{"compound": "hexagonal ZnTe", "space_group": "P6₄22, No. 181", "system": "germanium incorporated on the zinc sublattice (Ge_{Zn}), 1 in 12", "method": "HSE", "remark": "doubtful: it includes the strain energy of another functional's geometry", "substitution energy [eV]": 1.6}
{"compound": "orthorhombic ordered In₀.₅Ga₀.₅As₀.₇₅Sb₀.₂₅", "space_group": "Fmm2, No. 42", "system": "tin incorporated on the antimony sublattice (Sn_{Sb}), 1 in 4", "method": "r2SCAN+rVV10", "substitution energy [eV]": 1.0}
{"compound": "tetragonal SnCd₃Te₄", "space_group": "I-42m, No. 121", "system": "aluminum incorporated on the tin sublattice (Al_{Sn}), 1 in 4", "method": "PET-MAD-S 1.6 (machine-learned potential)", "substitution energy [eV]": -0.7}
{"compound": "Sr3V2O8", "space_group": "R-3m", "system": "Ti substituting for Sr (10-fold site), 1 in 6", "method": "r2SCAN+rVV10", "substitution energy [eV]": 3.8}
{"compound": "CdHgSe2", "space_group": "P1", "system": "Au substituting for Hg (site 1 of 2), 1 in 8", "method": "r²SCAN", "substitution energy [eV]": 1.3}
{"compound": "cubic ZnAgScY", "space_group": "F-43m, No. 216", "system": "magnesium incorporated on the zinc sublattice (Mg_{Zn}), 1 in 8", "method": "PET-OMat-S (machine-learned potential)", "substitution energy [eV]": 0.7}
{"compound": "monoclinic Cr₃Sr₂As₂O₂", "space_group": "C2, No. 5", "system": "silicon incorporated on the arsenic sublattice (Si_{As}), 1 in 8", "method": "GGA-PBEsol", "substitution energy [eV]": 0.9}
{"compound": "orthorhombic Mo₁₃Nb₃", "space_group": "Amm2, No. 38", "system": "rhenium incorporated on the molybdenum sublattice (Re_{Mo}) (site 6 of 7), 1 in 26", "method": "r2SCAN+rVV10", "substitution energy [eV]": -0.1}
{"compound": "hexagonal GeI₂", "space_group": "P6₃mc, No. 186", "system": "lead incorporated on the germanium sublattice (Pb_{Ge}), 1 in 8", "method": "LDA", "remark": "doubtful: it includes the strain energy of another functional's geometry", "substitution energy [eV]": -0.6}
{"compound": "B2 InPd", "system": "manganese incorporated on the indium sublattice (Mn_{In}), 1 in 16", "method": "MACE-MPA-0 (machine-learned potential)", "substitution energy [eV]": 0.4}
{"compound": "NiAs-type PtSn", "space_group": "P63/mmc", "system": "V substituting for Sn, 1 in 16", "method": "GGA-PBEsol", "substitution energy [eV]": 1.8}
{"compound": "rhombohedral Bi2Se3", "space_group": "R-3m", "system": "Hf substituting for Bi, 1 in 14", "method": "rVV10", "substitution energy [eV]": -1.8}
{"compound": "rhombohedral Sb₄Te₃", "space_group": "R-3m, No. 166", "system": "palladium incorporated on the antimony sublattice (Pd_{Sb}) (6-fold site), 1 in 16", "method": "mBEEF", "remark": "doubtful: it includes the strain energy of another functional's geometry", "substitution energy [eV]": -0.2}
{"compound": "cubic MgO₂", "space_group": "Pa-3, No. 205", "system": "arsenic incorporated on the magnesium sublattice (As_{Mg}), 1 in 16", "method": "HSE", "remark": "doubtful: it includes the strain energy of another functional's geometry", "substitution energy [eV]": 8.6}
{"compound": "hexagonal BaKSb", "space_group": "P6₃/mmc, No. 194", "system": "calcium incorporated on the barium sublattice (Ca_{Ba}), 1 in 12", "method": "HSE", "remark": "doubtful: it includes the strain energy of another functional's geometry", "substitution energy [eV]": 0.4}
{"compound": "trigonal BiIn₂Ni₂", "space_group": "P3m1, No. 156", "system": "silicon incorporated on the bismuth sublattice (Si_{Bi}), 1 in 6", "method": "r²SCAN", "remark": "doubtful", "substitution energy [eV]": -0.7}
{"compound": "tetragonal SnCuCa", "space_group": "P4/nmm, No. 129", "system": "cobalt incorporated on the copper sublattice (Co_{Cu}), 1 in 8", "method": "r2SCAN+rVV10", "substitution energy [eV]": 0.4}
{"compound": "orthorhombic MgLi₂Cl₄", "space_group": "Cmmm, No. 65", "system": "antimony incorporated on the magnesium sublattice (Sb_{Mg}), 1 in 4", "method": "r²SCAN", "substitution energy [eV]": 5.8}
{"compound": "orthorhombic Ni₃PtSr₂Ge₄", "space_group": "C222, No. 21", "system": "zinc incorporated on the nickel sublattice (Zn_{Ni}) (4-fold site), 1 in 9", "method": "GGA-PBEsol", "substitution energy [eV]": 0.2}
{"compound": "YHfB4", "space_group": "P-3m1", "system": "Ti substituting for Hf, 1 in 9", "method": "r2SCAN+SOC", "remark": "doubtful: it includes the strain energy of another functional's geometry", "substitution energy [eV]": 0.2}
{"compound": "triclinic ordered In₀.₆₂₅Ga₀.₃₇₅P₀.₆₂₅Sb₀.₃₇₅", "space_group": "P1, No. 1", "system": "ruthenium incorporated on the gallium sublattice (Ru_{Ga}) (site 2 of 3), 1 in 6", "method": "GGA-PBEsol", "substitution energy [eV]": 1.8}
{"compound": "monoclinic Al₇Ni₅Ca", "space_group": "C2, No. 5", "system": "silicon incorporated on the aluminum sublattice (Si_{Al}) (next to 6 Al and 4 Ni), 1 in 14", "method": "HSE", "substitution energy [eV]": -0.1}
{"compound": "scheelite-type MoBaO₄", "space_group": "I4₁/a, No. 88", "system": "gadolinium incorporated on the molybdenum sublattice (Gd_{Mo}), 1 in 4", "method": "GGA-PBEsol", "substitution energy [eV]": 5.2}
{"compound": "hexagonal Al₃RhTa₂", "space_group": "P6₃/mmc, No. 194", "system": "vanadium incorporated on the tantalum sublattice, 1 in 12", "method": "SevenNet-0 (machine-learned potential)", "substitution energy [eV]": 0.3}